Calculated properties

Calculations on BiSbAs$_{2}$Se$_{2}$ (space group C2/m, monoclinic) with r2SCAN0 (remark: doubtful: it includes the strain energy of another functional's geometry) yield an alloy formation enthalpy from the C2/m parent compounds BiAsSe and SbAsSe of 1.860 meV per atom.

Calculations on BiSb$_{3}$As$_{4}$Se$_{4}$ (space group Cm, monoclinic) with rev-vdW-DF2 (remark: doubtful: the cell and its end members may not have kept one structure) yield an alloy formation enthalpy from the C2/m parent compounds BiAsSe and SbAsSe of 1.635 meV per atom.